Computed values

When a 2D form of Hf2ZrSn2S10 (Cm) (2 layers) is calculated with rVV10, the directional harmonic mean hole mass ⟨1/m_h*⟩⁻¹ is 0.494 m_0.